{"formula": "Pt(substrate)/Co3/Pd1/Cu1 strained by −2%", "xc": "PBEsol", "strain energy per unit area of the magnetic layer and its cap [J m⁻²]": 2.14}
{"formula": "Os(substrate)/Co3/Pt1/Cu2 strained by −0.8%", "xc": "PBEsol", "strain energy per unit area of the magnetic layer and its cap [J m⁻²]": 2.32}
{"formula": "Cu/Co1/Ni3/Co1/Rh1/Pd1/Zn1 (ε = +2%)", "xc": "PBEsol", "strain energy per unit area of the magnetic layer and its cap [J m⁻²]": 1.58}
{"formula": "Pt(substrate)/Co3/Pd1/Ag1 strained by −2%", "xc": "PBEsol", "strain energy per unit area of the magnetic layer and its cap [J m⁻²]": 2.10}